DFT results

Q: What does r2SCAN give for the (11-20) surface of ordered Hf0.5Zr0.5 (#187) (4.8 Å film) (remark: doubtful: it includes the strain energy of another functional's geometry)?
A: The surface energy is 1.84 J/m2.

Q: What does r2SCAN+rVV10 give for the (100) surface of alpha-CdSO4 (13.0 Å film)?
A: The surface energy is 0.64 J/m2.

Q: What does r2SCAN+SOC give for the (100) surface of VWN2 (Imm2) (9.8 Å film) (remark: doubtful: it includes the strain energy of another functional's geometry)?
A: The surface energy is 2.77 J/m2.

Task: estimate the PBE result for the (100) surface of Zr2Zn (I4/mmm) (6.6 Å film).
Answer: surface energy 1.68 J/m2

Q: What does PET-OMat-S (machine-learned potential) give for the (11-20) surface of HfVN2 (#187) (7.1 Å film)?
A: The surface energy is 1.36 J/m2.

Q: What does PBE give for the (100) surface of ordered W0.2Mo0.8 (#12) (19.4 Å film)?
A: The surface energy is 2.95 J/m2.

Task: estimate the PBEsol result for the (110) surface of tetragonal WSi2 (I4/mmm) (11.3 Å film).
Answer: surface energy 2.56 J/m2

Task: estimate the PBE result for the (100) surface of epsilon-Ag3Sn (#59) (7.3 Å film).
Answer: surface energy 0.60 J/m2